C1 Cs1 F1 O3 Sr1 [P-6m2, No. 187] (ε_biax = -1% in the (11-20) plane) was studied in hybrid DFT (HSE06) (remark: doubtful), where its harmonic average of the effective mass of holes over crystal directions equals 2.161 m_e.

Within DFT (r2SCAN), ordered Sc0.25In0.25Al0.5N [Cmmm, No. 65] is found to have an average volume per atom of 10.4 Å³ per atom.

Within MACE-MPA-0 (machine-learned potential), Co1 Ni4 Pd2 [R3m, No. 160] is found to have an E_form of 0.08 eV per atom.

Co1 Ni1 Y2 [P4/mmm, No. 123] was studied in rSCAN, where its total magnetic moment per atom equals 0.19 Bohr magnetons per atom.

Ag5Te2Se [C2/c] was studied in DFT (r2SCAN), where its average volume per atom equals 26.2 Å³ per atom.

Cl5 H1 Si2 [P21/c, No. 14] (+1.2% [001] uniaxial strain) was studied in rVV10, where its average volume per atom equals 25.6 Å³ per atom.

ordered BaCaZnAs0.5P0.5Bi [Cm, No. 8] (at 1.5 GPa) was studied in DFT (r2SCAN), where its average volume per atom equals 28.6 Å³ per atom.

Mo1 Pd8 V1 [P4/m, No. 83] (using the VMoNi8 cell parameters) was studied in DFT-PBEsol, where its density of states within about 0.2 eV of the Fermi energy equals 0.675 states/eV per atom, its G_Hill equals 226.1 GPa, its VRH Young's modulus equals 615.0 GPa, its single-crystal elastic constant C11 equals 981.9 GPa, its single-crystal elastic constant C12 equals 559.5 GPa and its single-crystal elastic constant C13 equals 652.6 GPa.

Sn4TeS7 [P3m1] (+3% biaxial strain in the (0001) plane) was studied in DFT (LDA), where its electron effective mass equals 0.09 m_e.

C10H8I2N2Pt [C2/c, No. 15] (at 6 GPa) was studied in optB88-vdW (remark: doubtful), where its electron effective mass equals 2.48 m_e.

Within DFT-PBEsol, As1 Bi2 O8 V1 [I-4, No. 82] (using the Y2VAsO8 cell parameters) is found to have a threshold energy for strong absorption (10 per micrometer) of 2.246 eV, a R(589 nm) of 28.22 %, a 589 nm refractive index of 3.258, an imaginary part of the refractive index at 589 nm of 0.157, a 193 nm refractive index of 2.558 and an imaginary part of the refractive index at 193 nm of 1.404.

Ga5 N2 P1 Sb2 [R3m, No. 160] (at 2.5 GPa) was studied in DFT (r2SCAN), where its average volume per atom equals 19.0 Å³ per atom.